Simulation summary

According to GW (G₀W₀@PBE), wurtzite LiCl has a theoretical band gap of 8.80 eV. In the lab, LiCl (NaCl structure, Fm-3m) shows a band gap of 9.5 eV (approximate value).

At the r2SCAN+D3(BJ) level, RuBi4Br2 [I4/m] (+3% biaxial strain in the (110) plane) (remark: doubtful: the cells may differ in a second way, such as a distortion that only some of them made, so their differences needn't come from the stated change) shows a theoretical band gap of 0.92 eV.

According to DFT-HSE06, V2RuIrRh8 [C2/m] (+3.6% shear strain between [100] and [010]) has a theoretical band gap of 0.00 eV.

At the WC level, La2CAt2 [P-3m1] shows a theoretical band gap of 0.26 eV.

At the LAK level, Sc2CuInO5 [P3m1] (under 6 GPa) shows a theoretical band gap of 0.00 eV.

According to EV93, In3Ga2Sb2As3 [Cm] (remark: doubtful: so small a gap may close between the k-points) has a theoretical band gap of 0.08 eV.

According to SG4, Ba2CaCu2Tl2O8 [I4/mmm] (under 8 GPa) has a theoretical band gap of 0.00 eV.

At the DFT-PBEsol level, SrCaPt6Al4 [P6/mmm] shows a theoretical band gap of 0.00 eV.

At the M06-2X level, C14H12O8S4 [P-1] (+3.6% strain along [100], no Poisson relaxation) shows a theoretical band gap of 4.14 eV.

At the PBEsol+DMFT level, Ag2TiS3 [Cmc2_1] shows a theoretical band gap of 0.67 eV.

According to PBEsol+D3(BJ), CaCu2SiTe3S [Pc] has a theoretical band gap of 1.36 eV.

At the DFT (LDA) level, Mg4SSe2Te [C222] shows a theoretical band gap of 2.21 eV.

At the DFT-r2SCAN level, Pd3Sn4 [R-3m] shows a theoretical band gap of 0.00 eV.

According to r2SCAN0, Mg3S2Se [R3m] has a theoretical band gap of 4.87 eV.

At the SOGGA level, IrRh3 [Pm-3m] shows a theoretical band gap of 0.00 eV.

At the DFT-HSE06 level, ordered Hg0.75Mg0.25S [Amm2] shows a theoretical band gap of 1.16 eV.

At the AM05 level, Cu2B2SSe3 [P1] shows a theoretical band gap of 1.60 eV.

According to DFT-r2SCAN, Mn3Co13 [Cmm2] has a theoretical band gap of 0.00 eV.

At the PBEsol+DMFT level, NbCr3CN3 [P3m1] shows a theoretical band gap of 0.00 eV.

According to DFT-PBEsol, UBi2O6 [P-3m1] (+1.5% biaxial strain parallel to (0001)) has a theoretical band gap of 1.37 eV.

At the HSE06+D3 level, ordered Ga0.5Al0.5Se [P-6m2] (-3% biaxial strain parallel to (0001)) shows a theoretical band gap of 2.18 eV.

At the DFT-r2SCAN level, Ti5Ni3 [P4/mmm] ((001) biaxial strain, ε∥ = +2.4%, ε⊥ = 0) shows a theoretical band gap of 0.00 eV.

At the DFT-r2SCAN level, ZrS2 [P6_3mc] (at the lattice parameters of ZrSe2) shows a theoretical band gap of 1.62 eV. Measurements on unstrained ZrS2 (C6, P-3m1) find a band gap of 1.68 eV (indirect).

According to MS-PBEl, Mg3Sn5 [Pmmm] has a theoretical band gap of 0.00 eV.